{"compound": "Na4MoO5", "space_group": "P-1, No. 2", "method": "HSE06", "calculated band-gap energy [eV]": 4.39}
{"compound": "Sr2ZnTeS5", "space_group": "Cmc21, No. 36", "method": "r2SCAN", "ΔE_f [eV per atom]": -1.27}
{"compound": "CoSb2Se4", "space_group": "C2/m, No. 12", "method": "r²SCAN+rVV10", "minimum cobalt–selenium bond distance d_min [Å]": 2.48, "minimum antimony–selenium bond distance d_min [Å]": 2.63}
{"compound": "Y2SbH3", "space_group": "C2/m", "method": "r²SCAN+SOC", "valence-band spin splitting [meV]": 0.00, "VB spin-splitting coefficient α [eV Å]": 0.00, "SOC-induced conduction-band spin splitting [meV]": 0.00, "linear spin-splitting coefficient of the conduction band [eV Å]": 0.00}
{"compound": "AcScZn2Al2", "space_group": "P-3m1, No. 164", "method": "r2SCAN", "unscreened Drude plasma frequency ħω_p [eV]": 3.90, "smallest principal Drude plasma energy ħω_p [eV]": 2.26, "position of the lowest plasmon resonance [eV]": 12.51, "solar absorptance of an opaque sample [%]": 45, "VLT (10 nm film) [%]": 24, "spectral extent of optical hyperbolicity [eV]": 0.00}
{"compound": "FrGdGeS4", "space_group": "P212121", "method": "r²SCAN+rVV10", "volume [Å^3/atom]": 28.0}
{"compound": "FePt4CuGa2", "space_group": "P4/mmm, No. 123", "method": "r2SCAN", "(ρλ)_max (worst transport axis) [×10⁻¹⁶ Ω m²]": 18.8, "current spin polarisation P [%]": 46}
{"compound": "Y3Mg3PtCuAu", "space_group": "P-6, No. 174", "method": "r2SCAN", "CIELAB lightness L*": 83, "colour parameter a*": -2, "yellowness (b*)": 5, "CIELAB chroma C*": 6}
{"compound": "TiGeTe4", "space_group": "Cmc21, No. 36", "method": "r²SCAN+SOC", "r2SCAN band gap with spin-orbit coupling [eV]": 0.25}
{"compound": "Y3GaSi3", "space_group": "Imm2, No. 44", "method": "r2SCAN", "elastic constant C11 [GPa]": 198, "elastic constant C12 [GPa]": 64.9, "elastic constant C13 [GPa]": 35.1, "elastic constant C22 [GPa]": 148, "elastic constant C23 [GPa]": 39.9, "elastic constant C33 [GPa]": 208}
{"compound": "AgBF4", "space_group": "Pnma, No. 62", "method": "r2SCAN", "elastic constant C11 [GPa]": 59.2, "elastic constant C12 [GPa]": 37.9, "elastic constant C13 [GPa]": 34.7, "elastic constant C22 [GPa]": 54.9, "elastic constant C23 [GPa]": 30.8, "elastic constant C33 [GPa]": 61.5}
{"compound": "SrCu2Ga3", "space_group": "Cmcm, No. 63", "method": "r2SCAN", "(ρλ)_max (worst transport axis) [×10⁻¹⁶ Ω m²]": 73.3}
{"compound": "BaAu2Zn", "space_group": "Pnma, No. 62", "method": "r2SCAN", "optical absorption per unit volume of a small spherical particle in water between 400 and 700 nm [μm²/μm³]": 22, "optical absorption per unit volume of a small spherical particle in water between 700 and 1350 nm [μm²/μm³]": 6.2}
{"compound": "Sr2CuAu4Sn3", "space_group": "P-4m2", "method": "r2SCAN", "N(E_F) [per eV per atom]": 0.33}
{"compound": "Pb2V3O9", "space_group": "Cc, No. 9", "method": "r²SCAN+U shifted to the HSE06 gap", "zero-frequency electronic refractive index": 2.21, "high-frequency dielectric constant": 4.87, "refractive index at 589 nm": 2.28, "optical birefringence (λ → ∞)": 0.038, "birefringence (λ = 589 nm)": 0.044, "Abbe number (ν_d)": 23}
{"compound": "AgMn5Cl12", "space_group": "C2/m, No. 12", "method": "r²SCAN+U+rVV10", "largest on-site spin moment (sphere-integrated) [μB]": 4.49}